When CsRbPdHgI6 in I-4m2 is calculated with r²SCAN+SOC (remark: doubtful: it includes the strain energy of another functional's geometry), the mixing enthalpy with respect to I4/mmm Cs₂PdHgI₆ and I4/mmm Rb₂PdHgI₆ is 0.045 meV per atom.